a mean-field microkinetic model on r²SCAN+rVV10//rev-vdW-DF2 (worse than guessing on published processes) gives the Ir(CH2CHCH2)(CO)3/(CH3)2NNH2 thermal ALD process for Ir on Ir(111) (doses: 10 Pa for 2 s then 100 Pa for 10 s, with 5 s purges) (remark: this model missed its lab check; the model has no sink for the precursor's carbon, so any that stays limits growth; no growth of Ir, with solid C favoured; that may be false, as this functional puts deposition too far uphill) a net Ir growth per cycle at 100 °C of 0.00 atoms/nm² and a net Ir growth per cycle at 200 °C of 0.013 atoms/nm².